Simulation summary

| Formula | Symmetry | System | Method | Result |
|---|---|---|---|---|
| diamond cubic Si | Fd-3m, No. 227 | nearest-neighbor Si_{i}–As_{Si} pair | HSE06 | net spin magnetic moment m_s at defect charge +3 0 μ_B; net spin magnetic moment m_s at defect charge +1 0 μ_B |
| TaSe4 | P4/mcc | (110) surface, ending in Se over Se and Ta | r2SCAN | workfunction 4.10 eV |